First-principles data

Al replacing Ti at the (131) twin boundary of C54-type TiSi$_2$, 1.37 solute atoms per square nanometre, a-axis shortest, c-axis longest by PBEsol (remark: not checked against measurements) -> E$_{seg}$ at the most stable site vs. the same site type in bulk TiSi$_2$ (negative if bound) -0.61 eV